First-principles data

rVV10 predicts that a neutral Pb-on-P antisite in PbCdPF in P4/nmm (32-atom cell) (remark: doubtful) has a total spin moment m$_{s}$ of the cell of 0.184 μB and a maximum spin magnetic moment on a single atom of 0.031 μB.
SevenNet-0 (machine-learned potential) predicts that the neutral point defect V$_\text{P}$ in rhombohedral InGaPAs in R3m (28-atom cell, chemical potentials of the pure elements) has a formation energy of 1.7 eV.
PBE predicts that a (101) film of NiFe (roughly 10 angstroms thick) has an E$_{vac}$ − E$_{F}$ of 5.0 eV.
r²SCAN+D3(BJ)-ATM predicts that Al6As5P in P31m has an effective mass of electrons of 0.31 m₀.
optB88-vdW predicts that tetragonal NbAs (110) in I4$_{1}$md (slab thickness = 3.6 Å) has an E$_{vac}$ − E$_{F}$ of 4.4 eV.
PBEsol predicts that tetragonal MgY$_{2}$Ge$_{2}$ in P4/mbm has an a-axis length of 7.200 Å and a c-axis lattice parameter of 4.193 Å.
PBE+D3(BJ) gives a sheet of GeSSe (remark: doubtful) an IP of 5.8 eV.
PBEsol predicts that the (11-20) surface of InBSb2 in P3m1 (6.1 Å film) has a mean nearest-neighbour distance of 2.293 Å, a distance between the top and bottom atomic planes of the slab of 4.759 Å and a shortest interatomic distance of 1.704 Å.
PBE+D3(BJ) gives a sheet of trigonal In$_{2}$SeS in P$\bar{3}$m1 (1-layer slab) a hole effective mass (harmonic mean over directions) of 3.763 m₀.
rVV10 predicts that orthorhombic BaCl$_{2}$ in Pnma (remark: doubtful: it includes the strain energy of another functional's geometry) has an E$_{f}$ of -2.9 eV/atom. Experimentally, BaCl2 (Pnma) has a formation enthalpy of -860 kJ/mol (standard enthalpy, from Born-Haber cycle data).
PBE predicts that monoclinic Fe$_{3}$Pt$_{6}$Ni$_{2}$Ag in C2/m has an avg. distance from Ni to its 12 NNs of 2.712 Å and an avg. distance from Ag to its 12 NNs of 2.758 Å.
PBE gives rhombohedral CaZrBi$_{2}$ in R$\bar{3}$m an E$_{f}$ of -0.6 eV/atom.